Simulation summary

| compound | space group | case | theory | remark | result |
|---|---|---|---|---|---|
| monoclinic hafnia | - | W<sub>Hf</sub>-Si<sub>Hf</sub>, M<sub>tot</sub> = 2 μ_B at q = 0, M<sub>tot</sub> = 1 μ_B at q = -1, metastable state at q = -1 | HISS | such values missed their lab check | E(q = 0, R<sub>eq</sub> of q = -1) − E(q = 0, R<sub>eq</sub> of q = 0) 1.10 eV; S<sub>HR</sub> in charge state 0, from the geometry of charge state -1 36; effective phonon energy at charge 0, 0/-1 configuration coordinate 25 meV; E(q = -1, R<sub>eq</sub> of q = 0) − E(q = -1, R<sub>eq</sub> of q = -1) 0.90 eV; S<sub>HR</sub> in charge state -1, from the geometry of charge state 0 30; effective phonon energy at charge -1, 0/-1 configuration coordinate 23 meV |
| gallium arsenide | - | Va<sub>Ga</sub>-Te<sub>As</sub>, total magnetization (μB): 1 for q = -1, 0 for q = -2 | r2SCAN | depends on the cell's size; such values missed their lab check | E(q = -1, R<sub>eq</sub> of q = -2) − E(q = -1, R<sub>eq</sub> of q = -1) 0.08 eV; S<sub>HR</sub> in charge state -1, from the geometry of charge state -2 5.6; effective phonon energy at charge -1, -1/-2 configuration coordinate 12 meV; E(q = -2, R<sub>eq</sub> of q = -1) − E(q = -2, R<sub>eq</sub> of q = -2) 0.10 eV; S<sub>HR</sub> in charge state -2, from the geometry of charge state -1 6.8; effective phonon energy at charge -2, -1/-2 configuration coordinate 14 meV |
| wurtzite GaN | P63mc | In on Ga's site next to interstitial N, net spin 1 μB at charge 0 and 0 μB at charge -1 | DD-r2SCAN | the pair isn't bound at some charges; such values missed their lab check | E(q = 0, R<sub>eq</sub> of q = -1) − E(q = 0, R<sub>eq</sub> of q = 0) 0.90 eV; S<sub>HR</sub> in charge state 0, from the geometry of charge state -1 26; effective phonon energy at charge 0, 0/-1 configuration coordinate 30 meV; E(q = -1, R<sub>eq</sub> of q = 0) − E(q = -1, R<sub>eq</sub> of q = -1) 0.88 eV; S<sub>HR</sub> in charge state -1, from the geometry of charge state 0 23; effective phonon energy at charge -1, 0/-1 configuration coordinate 35 meV |
| monoclinic zirconium dioxide | P2<sub>1</sub>/c | Tc<sub>Zr</sub> center, M<sub>tot</sub> = 2 μ_B at q = -3, M<sub>tot</sub> = 1 μ_B at q = -4, metastable state at q = -4 | DD-r2SCAN | one charge is never the lowest (negative U); the spin is unsure; from an extrapolated curve; such values missed their lab check | E(q = -4, R<sub>eq</sub> of q = -3) − E(q = -4, R<sub>eq</sub> of q = -4) 1.07 eV; S<sub>HR</sub> in charge state -4, from the geometry of charge state -3 33 |
| rutile titanium dioxide | P4<sub>2</sub>/mnm | Hg<sub>Ti</sub> center, total magnetization (μB): 1 for q = +1, 0 for q = 0 | HSE06 | one charge is never the lowest (negative U); depends on the cell's size; such values missed their lab check | E(q = +1, R<sub>eq</sub> of q = 0) − E(q = +1, R<sub>eq</sub> of q = +1) 0.87 eV; S<sub>HR</sub> in charge state +1, from the geometry of charge state 0 21; effective phonon energy at charge +1, +1/0 configuration coordinate 33 meV; E(q = 0, R<sub>eq</sub> of q = +1) − E(q = 0, R<sub>eq</sub> of q = 0) 0.94 eV; S<sub>HR</sub> in charge state 0, from the geometry of charge state +1 23; effective phonon energy at charge 0, +1/0 configuration coordinate 33 meV |
| alpha-Al2O3 | R-3c | F on O's site next to interstitial H, net spin 0 μB at charge +2 and 1 μB at charge +1, in a metastable form at charge +2 | r2SCAN | one charge is never the lowest (negative U); the pair isn't bound at some charges; such values missed their lab check | E(q = +2, R<sub>eq</sub> of q = +1) − E(q = +2, R<sub>eq</sub> of q = +2) 4.20 eV |
| 4H-silicon carbide | - | Va<sub>C</sub>-S<sub>C</sub>, first defect on the hexagonal (h) and second on the cubic (k) C site, net magnetic moment 0 μB when the charge is +2 and 1 μB when it is +1 | HISS | such values missed their lab check | E(q = +2, R<sub>eq</sub> of q = +1) − E(q = +2, R<sub>eq</sub> of q = +2) 0.75 eV; S<sub>HR</sub> in charge state +2, from the geometry of charge state +1 25; effective phonon energy at charge +2, +2/+1 configuration coordinate 27 meV; E(q = +1, R<sub>eq</sub> of q = +2) − E(q = +1, R<sub>eq</sub> of q = +1) 0.88 eV; S<sub>HR</sub> in charge state +1, from the geometry of charge state +2 25; effective phonon energy at charge +1, +2/+1 configuration coordinate 33 meV |
| ordered Hf<sub>0.5</sub>Zr<sub>0.5</sub>O<sub>2</sub> | Pc | Va<sub>O</sub>-Si<sub>Hf</sub>, O position, neighbour shell 2 Hf + 1 Zr averaging 2.11 Å, spin moment 0 μB at q = +2, 1 μB at q = +1 | r2SCAN | one charge is never the lowest (negative U); from an extrapolated curve; such values missed their lab check | E(q = +1, R<sub>eq</sub> of q = +2) − E(q = +1, R<sub>eq</sub> of q = +1) 1.06 eV; S<sub>HR</sub> in charge state +1, from the geometry of charge state +2 34 |
| β-silicon nitride | P6<sub>3</sub>/m | P<sub>Si</sub>-P<sub>Si</sub>, M<sub>tot</sub> = 1 μ_B at q = +1, M<sub>tot</sub> = 0 μ_B at q = 0, metastable state at q = 0 | HSE06 | one charge is never the lowest (negative U); such values missed their lab check | E(q = +1, R<sub>eq</sub> of q = 0) − E(q = +1, R<sub>eq</sub> of q = +1) 1.47 eV; S<sub>HR</sub> in charge state +1, from the geometry of charge state 0 32; effective phonon energy at charge +1, +1/0 configuration coordinate 41 meV; E(q = 0, R<sub>eq</sub> of q = +1) − E(q = 0, R<sub>eq</sub> of q = 0) 1.44 eV; S<sub>HR</sub> in charge state 0, from the geometry of charge state +1 32; effective phonon energy at charge 0, +1/0 configuration coordinate 40 meV |
| aluminum nitride | - | W<sub>Al</sub> center, total magnetization (μB): 0 for q = +3, 1 for q = +2 | HSE06 | such values missed their lab check | E(q = +3, R<sub>eq</sub> of q = +2) − E(q = +3, R<sub>eq</sub> of q = +3) 0.82 eV; S<sub>HR</sub> in charge state +3, from the geometry of charge state +2 14; effective phonon energy at charge +3, +3/+2 configuration coordinate 50 meV; E(q = +2, R<sub>eq</sub> of q = +3) − E(q = +2, R<sub>eq</sub> of q = +2) 0.80 eV; S<sub>HR</sub> in charge state +2, from the geometry of charge state +3 14; effective phonon energy at charge +2, +3/+2 configuration coordinate 48 meV |
| c-indium(III) oxide | - | Au<sub>In</sub> center, In sublattice position coordinated by 6 O atoms, mean separation 2.19 Å, total spin magnetization 1 μB (charge state +1), 0 μB (charge state 0), metastable state of the +1 defect | DD-r2SCAN | one charge is never the lowest (negative U); such values missed their lab check | E(q = +1, R<sub>eq</sub> of q = 0) − E(q = +1, R<sub>eq</sub> of q = +1) 0.90 eV; S<sub>HR</sub> in charge state +1, from the geometry of charge state 0 26; effective phonon energy at charge +1, +1/0 configuration coordinate 29 meV; E(q = 0, R<sub>eq</sub> of q = +1) − E(q = 0, R<sub>eq</sub> of q = 0) 1.11 eV; S<sub>HR</sub> in charge state 0, from the geometry of charge state +1 35; effective phonon energy at charge 0, +1/0 configuration coordinate 28 meV |
| magnesium oxide | - | Rh<sub>Mg</sub> center, total magnetization (μB): 1 for q = 0, 2 for q = -1 | HSE06 | such values missed their lab check | E(q = 0, R<sub>eq</sub> of q = -1) − E(q = 0, R<sub>eq</sub> of q = 0) 1.52 eV; S<sub>HR</sub> in charge state 0, from the geometry of charge state -1 22; effective phonon energy at charge 0, 0/-1 configuration coordinate 63 meV; E(q = -1, R<sub>eq</sub> of q = 0) − E(q = -1, R<sub>eq</sub> of q = -1) 1.64 eV; S<sub>HR</sub> in charge state -1, from the geometry of charge state 0 24; effective phonon energy at charge -1, 0/-1 configuration coordinate 63 meV |